DFT results

1. MgHgS2 (Pmn21): DFT (r2SCAN) (remark: doubtful) hole mass (harmonic mean over directions) 0.685 m_e
2. LiZrNO (No. 59): SCAN (remark: doubtful) hole mass (harmonic mean over directions) 0.459 m_e
3. SnB2O3Br2 (No. 157): r2SCAN+rVV10 (remark: doubtful) hole mass (harmonic mean over directions) 0.672 m_e
4. HfZrTiS6 (No. 8): DFT-LDA hole mass (harmonic mean over directions) 0.657 m_e